Computed values

La2Bi2O4TeSe (space group Pm)
functional: HSE06
mean Se–neighbor distance (11 nearest neighbors): 3.443 Å
mean Te–neighbor distance (11 nearest neighbors): 3.456 Å